{"compound": "hydroxylated α-cristobalite SiO2(101) (single silanols, 4.9 OH/nm²)", "system": "band of the O-H stretch of weakly hydrogen-bonded OH bonded to Si (one mode per cell) at the reacting site after the step O-HfCl3* + MeNH2 → O-HfCl2(NHMe)* + HCl (earlier: HfCl4 binds at O-H and loses Cl as HCl), 1.6 nm² surface cell", "method": "rev-vdW-DF2", "remark": "such values missed their lab check in r2SCAN+rVV10; the product may have lower forms", "harmonic vibrational frequency [cm⁻¹]": 3664}
{"compound": "hydroxylated m-HfO2(-111) with 2.3 terminal and 2.3 bridging OH groups per nm²", "system": "band of the O-H stretch of weakly hydrogen-bonded OH bonded to Hf (one mode per cell) at the reacting site after the step O-H* + RuCp2 → O-Ru(C5H5)* + CpH, 1.3 nm² surface cell", "method": "r2SCAN+rVV10", "remark": "such values missed their lab check in r2SCAN+rVV10; the product may have lower forms", "harmonic vibrational frequency [cm⁻¹]": 3774, "harmonic wavenumber ν̃ of the deuterated analogue (D instead of H) [cm⁻¹]": 2746}